Simulation summary

[optB88-vdW] LaOH (Fddd, No. 70), at a pressure of 6 GPa: orientationally averaged effective hole mass (harmonic average) = 1.100 m₀
[DFT-PBEsol] BaSrTi2O6 (Pm), at 6 GPa (remark: doubtful: the cell may not be fully relaxed): orientationally averaged effective hole mass (harmonic average) = 1.123 m₀